* α-quartz SiO2(0001) surface at a geminal hydroxyl coverage of 9.7 nm⁻², Ti atom (bonded to 4 F, and to 2 O of the surface) of intact adsorbed TiF4, coverage 0.70 per nm²: HSE06 ΔSCF on r²SCAN+rVV10 geometries (remark: its lab check passed, but had no case like this; its calibration, in a metal, may not carry over; less sure, as electrons probably drifted into a level that the hole pulls down; less sure for a transition metal in a compound) core-level Ti 2p3/2 binding energy (from the vacuum level of the adsorbate-free surface, calibrated to one measured line) 465.59 eV